Computed values

Formula	Case	Functional	Remark	Fermi contact term of the ¹⁸¹Ta hyperfine coupling [MHz]
baddeleyite-type HfO2	pair made of nitrogen at an interstitial site and a tantalum-for-hafnium substitution (N_i–Ta_Hf), charge -3, spin 1/2, about C1 symmetry, nucleus: Ta with 6 O at 1.98 to 2.33 Å and 1 N at 2.10 Å, part of the defect and with the most spin	DD-PBE0 on HSE06 geometries	transition-metal guests' couplings missed their lab check; much of the isotropic part may be the PAW potential's error; the PAW potential made test molecules' isotropic parts too large; the orbital term is left out, and may be large; the isotropic part lacks core polarization	-400